At the r2SCAN meta-GGA level, the Mn$_{5}$Co (010) surface (#65) shows a work function of 3.79 eV.
According to r2SCAN meta-GGA, the La$_{2}$RuRh$_{4}$B$_{4}$ (133) surface (#69) has a work function of 3.59 eV.
According to r2SCAN meta-GGA, the Zr$_{6}$FeBi$_{2}$ (0001) surface (#189) has a work function of 3.29 eV.
According to r2SCAN meta-GGA, the YPb$_{2}$ (021) surface (#63) has a work function of 4.06 eV.
According to r2SCAN meta-GGA, the CaCu$_{5}$ (20-21) surface (#191) has a work function of 3.61 eV.
According to r2SCAN meta-GGA, the A15 V$_{3}$Co (321) surface (NM calculation) has a work function of 3.98 eV.
At the DFT (PBEsol) level, the V$_{3}$Zn (310) surface (#223) shows a work function of 4.31 eV.
At the r2SCAN meta-GGA level, the Fe$_{4}$Ni$_{3}$ (-211) surface (#2) shows a work function of 4.90 eV.
At the r2SCAN meta-GGA level, the LuCu$_{4}$In (110) surface (#216) shows a work function of 4.24 eV.
At the r2SCAN meta-GGA level, the YCu$_{2}$Ge$_{2}$ (103) surface (#139) shows a work function of 4.13 eV.
According to DFT (PBEsol), the Ti$_{3}$Si (210) surface (#86) has a work function of 3.98 eV.
At the r2SCAN meta-GGA level, the A15 Mo$_{3}$Os (221) surface shows a work function of 4.28 eV.